* uncovered (0001) face of ruthenium, O atom (bonded to C and Hf) of intact adsorbed Hf(OtBu)4, coverage 0.63 per nm²: r2SCAN+rVV10 length of the O–C bond 1.42 Å, length of the O–Hf bond 1.94 Å, z coordinate relative to the highest non-hydrogen atom of the slab without adsorbate 3.7 Å
* am-Al2O3 with a surface F concentration of 7.2 at./nm², O atom (bonded to C and Al, and to Al of the surface) of intact adsorbed AlMe2(OiPr), coverage 0.90 per nm²: r2SCAN+rVV10 (remark: one small patch, and a learned potential made the glass; the surface is metastable, as it has a lower form; a bond of the surface opens) length of the O–C bond 1.48 Å, length of the O–Al bond 1.88 Å, interatomic distance of the O-Al bond (adsorbate to substrate) 1.82 Å, z coordinate relative to the highest non-hydrogen atom of the slab without adsorbate 0.3 Å
* clean C54-TiSi2(001), O atom (bonded to C and Si, and to Ti of the surface; one of 2 alike) of intact adsorbed Si(OEt)4, coverage 0.64 per nm²: r2SCAN+rVV10 (remark: the thin slab distorts; the surface is metastable, as it has a lower form) length of the O–C bond 1.45 Å, length of the O–Si bond 1.90 Å, interatomic distance of the O-Ti bond (adsorbate to substrate) 2.01 Å, z coordinate relative to the highest non-hydrogen atom of the slab without adsorbate 2.1 Å
* (OH + H)/Ge(100)-(2×1) (one pair per dimer, all OH on one side of the row), O atom (in CHO; bonded to C, and to Ge of the surface) of reacted CO (turned into CHO2 (with OH from the slab, on Ge)), coverage 0.78 per nm²: r2SCAN+rVV10 (remark: other products may be lower) length of the O–C bond 1.31 Å, interatomic distance of the O-Ge bond (adsorbate to substrate) 1.88 Å, z coordinate relative to the highest non-hydrogen atom of the slab without adsorbate 0.0 Å
* hydroxylated monoclinic HfO2(-111), with 2.3 terminal OH, 2.3 bridging OH and 2.3 H2O per nm², O atom (bonded to C; accepting an H bond from O; one of 5 alike) of intact adsorbed Mo(CO)6, coverage 0.76 per nm²: r2SCAN+rVV10 length of the O–C bond 1.14 Å, H···A distance as acceptor A in O–H···A 2.24 Å, z coordinate relative to the highest non-hydrogen atom of the slab without adsorbate 2.0 Å
* bare, unpassivated (10-10) GaN, O atom (bonded to C, and to Ga of the surface) of intact adsorbed hexafluoroacetylacetone (enol), coverage 1.01 per nm²: r2SCAN+rVV10 (remark: at best metastable, as a reacted form is lower) length of the O–C bond 1.26 Å, interatomic distance of the O-Ga bond (adsorbate to substrate) 1.96 Å, z coordinate relative to the highest non-hydrogen atom of the slab without adsorbate 1.8 Å